- RhRuAl2 (space group Fm-3m): BEEF-vdW lowest optical phonon at the zone centre (negative if imaginary) 210.6 cm⁻¹